Ag lattice diffusion in face-centred cubic Cu / RPBE (remark: the same calculation in r2SCAN missed its lab check) / migration barrier of the pair of substitutional Ag and a vacancy on Cu sites: 0.69 eV